Computed values

Task: estimate the PBEsol result for the (110) surface of rock-salt HfC (Fm-3m) (4.9 Å film).
Answer: average DOS within approximately ±0.2 eV of the Fermi level 0.477 states/eV per atom